DFT results

WMoS$_{4}$ (Cm), two-dimensional crystal, 2-layer
functional: r2SCAN+rVV10
remark: doubtful
ionization potential (IP): 5.56 eV

Cd5Hg2ZnSe8 (Cm), I substituting for Se (site 2 of 8), 6.25% I
functional: DFT-PBEsol
lattice constant a: 15.92 Å
b: 4.306 Å
cell length c: 14.92 Å
⟨d$_{NN}$⟩ (dopant site, 4-fold coordination): 3.016 Å
change in average atomic volume: 2.628 %

ZrTaC$_{2}$ (R-3m)
functional: DFT-PBE
density of states within about 0.4 eV of the Fermi energy: 0.277 states/eV per atom

Hf2ZrSe6 (P-3m1), Cl substituting for Se (site 2 of 3), 1 in 24
functional: PBE+D3(BJ)
theoretical energy gap between occupied and unoccupied states: 0.000 eV

SnSi$_{2}$Ge$_{3}$ (P3m1), Al substituting for Sn, 1-in-4 replacement
functional: DFT-PBEsol
density of states within about 0.4 eV of the Fermi energy: 0.099 states/eV per atom

HfZrCN (R3m), neutral C vacancy, 28-atom cell, from the pure elements
functional: DFT-PBEsol
energy of formation: 1.72 eV

SnGeSe$_{2}$ (R3m), (11-20) surface plane, 4.1-Å-thick slab
functional: DFT-PBE
ionization potential (IP): 4.84 eV

ScAlO$_{3}$ (R3c)
functional: MACE-MPA-0 (machine-learned potential)
heat of formation: -3.39 eV atom⁻¹

Si$_{4}$Ge$_{3}$Sn (P3m1), neutral Si vacancy defect (next to 1 Si and 3 Sn), pure-element reservoirs, 32-atom supercell
functional: DFT-PBEsol
energy of formation: 1.09 eV

MoP (P-6m2), (11-20) surface, 9.7 Å film
functional: DFT-PBEsol
remark: doubtful: it includes the strain energy of another functional's geometry
surface energy per unit area: 2.72 J m⁻²

SnS$_{2}$ (I-42d), (110) surface plane, 6.1-Å-thick slab
functional: DFT-PBE
electron affinity: 5.32 eV
measured: SnS2 (P-3m1): electron affinity 4.16 eV (single crystal, 300 K, slight surface contamination, possible band bending, XPS and IPES)

SrHfSe$_{6}$, neutral Se vacancy defect (13-fold site) in a sheet, cell size N$_{atoms}$ = 32
functional: DFT-PBE
thickness excluding van der Waals radii: 8.781 Å
average displacement of first-nearest-neighbor atoms away from the defect site: -0.055 Å
largest displacement magnitude among host-lattice atoms: 0.291 Å

ScSbSe$_{2}$Te (R3m)
functional: SevenNet-l3i5+D3(BJ) (machine-learned potential)
shear modulus (VRH average): 15.39 GPa
VRH-averaged elastic modulus E: 40.71 GPa
single-crystal elastic constant C11: 64.12 GPa
single-crystal elastic constant C12: 26.46 GPa
single-crystal elastic constant C13: 28.73 GPa
single-crystal elastic constant C33: 49.75 GPa

L11 PtPd (R-3m), (11-20) surface plane, 8.2-Å-thick slab
functional: DFT-PBE
remark: doubtful: it includes the strain energy of another functional's geometry
surface energy per unit area: 1.79 J m⁻²

CoNiAl$_{2}$ (P4/mmm), neutral Al vacancy defect, cell size N$_{atoms}$ = 32
functional: DFT-PBE
average displacement of first-nearest-neighbor atoms away from the defect site: -0.020 Å
largest displacement magnitude among host-lattice atoms: 0.064 Å

PtNiGeSi (P4mm), (110) surface plane, 4.8-Å-thick slab
functional: DFT-PBE
average nearest-neighbour interatomic distance: 2.440 Å
film thickness (nucleus to nucleus): 2.619 Å
shortest interatomic distance d$_{min}$: 2.406 Å